Computed values

## Ru(0001) (clean surface), surface Ru atom (bonded to 9 Ru, and to C and Ru of the adsorbate; 0.1 Å above the adsorbate-free surface's top heavy atom; one of 2 alike) beside intact adsorbed (2,4-dimethylpentadienyl)(ethylcyclopentadienyl)ruthenium, coverage 0.99 per nm²
PBEsol ΔSCF on r2SCAN+rVV10 geometries results
remark: its lab check passed, but had no case like this; partly dissociated, with a bond stretched by over 18%
Ru 3d5/2 XPS peak position on a Fermi-referenced binding-energy scale calibrated with one measured line: 279.81 eV
binding energy offset of the ruthenium 3d5/2 photoemission peak from the substrate's own peak: -0.18 eV

## bare RuAl(110), surface Ru atom (bonded to 6 Al and 4 Ru, and to O and C of the adsorbate; 0.1 Å above the adsorbate-free surface's top heavy atom) beside reacted Co(CO)3(NO) (split into C2CoNO3 (on Al and Ru) and CO (on Ru)), coverage 1.00 per nm²
RPBE ΔSCF on r2SCAN+rVV10 geometries results
remark: its lab check passed, but had no case like this; its calibration, in a metal, may not carry over; other products may be lower
Ru 3d5/2 XPS peak position on a Fermi-referenced binding-energy scale calibrated with one measured line: 278.79 eV

## SiO₂ (amorphous, Si-CH₃ coverage 4.1 nm⁻²), Ru atom (in O4Ru; bonded to 4 O) of reacted RuO4 (turned into CH3O4Ru (with CH3 from the slab, on Si)), coverage 0.69 per nm²
PBEsol ΔSCF on r2SCAN+rVV10 geometries results
remark: its lab check passed, but had no case like this; one small patch, and a learned potential made the glass; its calibration, in a metal, may not carry over; other products may be lower; less sure, as electrons probably drifted into a level that the hole pulls down; functionals disagree widely; less sure for a transition metal in a compound
Ru 3d5/2 BE (vs. E_vac of the adsorbate-free surface, one-point calibration to experiment): 290.58 eV